Simulation summary

monoclinic Sc2GeO5 (C2/c, monoclinic) by DFT (r2SCAN) => hole self-trapping energy 1.057 eV, hole polaron level above the VBM 2.48 eV
orthorhombic RbBiClF3 (Pbca, orthorhombic) by DFT (r2SCAN) => hole self-trapping energy 1.39 eV, hole polaron level above the VBM 3.30 eV, self-trapped hole (STH) migration energy 0.582 eV
monoclinic Tl2TeS4 (P21/c, monoclinic) by r2SCAN+rVV10 => hole self-trapping energy 0.02 eV, hole polaron level above the VBM 0.42 eV
cubic In4SnS4 (Pa-3, cubic) by DFT (r2SCAN) (remark: no self-trapped carrier was found) => hole self-trapping energy 0.00 eV
o-Zr3N4 by DFT (r2SCAN) (remark: no self-trapped carrier was found) => hole self-trapping energy 0.00 eV
geikielite (MgTiO3) (R-3, rhombohedral) by DFT (r2SCAN) => hole self-trapping energy 0.701 eV, hole polaron level above the VBM 1.92 eV
rhombohedral Ba2BiSbO6 (R-3, rhombohedral) by DFT (r2SCAN) (remark: no self-trapped carrier was found) => hole self-trapping energy 0.00 eV
triclinic Zr3TiO8 (P-1, triclinic) by DFT (r2SCAN) => hole self-trapping energy 0.44 eV, hole polaron level above the VBM 1.47 eV, O-centered hole polaron level depth 1.47 eV
BPS4 (I222) by r2SCAN+rVV10 (remark: no self-trapped carrier was found) => hole self-trapping energy 0.00 eV
tetragonal Ga4SnSb2Te (I-42m, tetragonal) by DFT (r2SCAN) (remark: no self-trapped carrier was found) => hole self-trapping energy 0.00 eV
monoclinic Mg4ZnSe5 (P21, monoclinic) by r2SCAN+rVV10 (remark: no self-trapped carrier was found) => hole self-trapping energy 0.00 eV
orthorhombic CaTiO3 (Pnma) by DFT (r2SCAN) => hole self-trapping energy 0.47 eV, hole polaron level above the VBM 1.37 eV
tetragonal Ti2Sn3O10 (P42/mnm, tetragonal) by DFT (r2SCAN) => hole self-trapping energy 0.379 eV, hole polaron level above the VBM 1.50 eV
BaSi2O5 (Pnma) by DFT (r2SCAN) => hole self-trapping energy 1.08 eV, hole polaron level above the VBM 2.60 eV, O-centered hole polaron level depth 2.60 eV
OsSbTe (P21/c) by DFT (r2SCAN) (remark: no self-trapped carrier was found) => hole self-trapping energy 0.00 eV
tetragonal Cu2GaAlTe4 (I-4, tetragonal) by r2SCAN+rVV10 (remark: no self-trapped carrier was found) => hole self-trapping energy 0.00 eV
tetragonal Al4C2SeS (I-4, tetragonal) by DFT (r2SCAN) (remark: no self-trapped carrier was found) => hole self-trapping energy 0.00 eV
BiAl(BO3)2 (R-3) by DFT (r2SCAN) => hole self-trapping energy 0.461 eV, hole polaron level above the VBM 1.37 eV
corundum-type Mg4Nb2O9 by DFT (r2SCAN) => hole self-trapping energy 0.827 eV, hole polaron level above the VBM 2.18 eV
tetragonal LiSrN (P42/mmc, tetragonal) by DFT (r2SCAN) (remark: no self-trapped carrier was found) => hole self-trapping energy 0.00 eV
Cd3BeTe4 (P-43m) by r2SCAN+rVV10 (remark: no self-trapped carrier was found) => hole self-trapping energy 0.00 eV
pseudobrookite-type Sc2TiO5 by DFT (r2SCAN) => hole self-trapping energy 0.584 eV, hole polaron level above the VBM 1.93 eV
tetragonal AgZn2InTe4 (I-4, tetragonal) by r2SCAN+rVV10 (remark: no self-trapped carrier was found) => hole self-trapping energy 0.00 eV
triclinic Hf3SnO8 (P-1, triclinic) by DFT (r2SCAN) => hole self-trapping energy 0.61 eV, hole polaron level above the VBM 1.61 eV, O-centered hole polaron level depth 1.61 eV